Calculated properties

Crystal & Theory & Remark & Energy change on segregation from the lowest-energy site in bulk Mo (negative if energetically favourable) [eV] \\
\hline
H diffusion along the Σ13 (431)[$\bar{1}$11] symmetric tilt grain boundary in bcc Mo & PBEsol & the same calculation in r2SCAN missed its lab check & -0.82 \\